Crystal, Space group, Case, Functional, Remark, Result
NbZr3Hf2N6, P3m1, "W atom occupying a Nb lattice site (W_{Nb}), 1/4 substitution", DFT (r2SCAN), -, D(E) averaged from about 0.4 eV below to about 0.4 eV above EF 0.273 states/eV per atom
Ni2CoS4, Fddd, "Fe atom occupying a Co lattice site (Fe_{Co}), 1/4 substitution", DFT (PBEsol), doubtful, D(E) averaged from about 0.4 eV below to about 0.4 eV above EF 0.509 states/eV per atom
ZrWS3Se, P3m1, "neutral Zr-on-W antisite defect (Zr_{W}), supercell size: 24 atoms", DFT (PBE), "doubtful: the average over energy may be far from the value at the Fermi level itself, and can even change the other way", D(E) averaged from about 0.4 eV below to about 0.4 eV above EF 0.433 states/eV per atom
Ge5Sn, P3m1, -, DFT (PBEsol), -, D(E) averaged from about 0.4 eV below to about 0.4 eV above EF 0.084 states/eV per atom
Zr2CS MAX phase, -, -, DFT (r2SCAN), -, D(E) averaged from about 0.4 eV below to about 0.4 eV above EF 0.229 states/eV per atom
Zr3TiHfN5, Imm2, -, DFT (PBE), -, D(E) averaged from about 0.4 eV below to about 0.4 eV above EF 0.351 states/eV per atom
SnSi3Ge4, P3m1, -, DFT-LDA, -, D(E) averaged from about 0.4 eV below to about 0.4 eV above EF 0.080 states/eV per atom
CoMnP, Pnma, -, DFT (PBEsol), -, D(E) averaged from about 0.4 eV below to about 0.4 eV above EF 0.541 states/eV per atom; DOS spin polarization near EF -15.52 %; max. atomic spin moment ms 2.578 μB
Ti5HfC3N3, Pm, "neutral C vacancy (V_{C}) (site 2 of 3), supercell size: 24 atoms", DFT (PBE), -, D(E) averaged from about 0.4 eV below to about 0.4 eV above EF 0.349 states/eV per atom
SiSn, R3m, "As substituting for Sn (next to 4 Sn), 1 in 16", DFT (r2SCAN), -, D(E) averaged from about 0.4 eV below to about 0.4 eV above EF 0.141 states/eV per atom
In4Li5, P-3m1, "Al atom occupying an In lattice site (Al_{In}) (next to 3 In and 11 Li), 1/16 substitution", vdW-DF, -, D(E) averaged from about 0.4 eV below to about 0.4 eV above EF 0.173 states/eV per atom
C15 V2Zr, Fd-3m, "Ru atom occupying a vanadium lattice site (Ru_{V}), 1/16 substitution", DFT (r2SCAN), doubtful, D(E) averaged from about 0.4 eV below to about 0.4 eV above EF 1.484 states/eV per atom
rock-salt VC, Fm-3m, "Ta substituting for V, 1 in 16", LAK, -, D(E) averaged from about 0.4 eV below to about 0.4 eV above EF 0.512 states/eV per atom
TaHf3C4, R-3m, "B atom occupying a C lattice site (B_{C}) (next to 6 Hf), 1/16 substitution", SCAN, -, D(E) averaged from about 0.4 eV below to about 0.4 eV above EF 0.202 states/eV per atom
ZrHfCo4Si3Ge, Amm2, -, WC, -, D(E) averaged from about 0.4 eV below to about 0.4 eV above EF 0.607 states/eV per atom; Co4HfZrSi4–Co4HfZrGe4 mixing energy (Cmmm endmembers as reference) 0.975 meV atom⁻¹
NbRu2TiO8, Cmm2, "neutral Ru vacancy (V_{Ru}) (site 1 of 2), supercell size: 24 atoms", DFT (PBEsol), -, D(E) averaged from about 0.4 eV below to about 0.4 eV above EF 0.434 states/eV per atom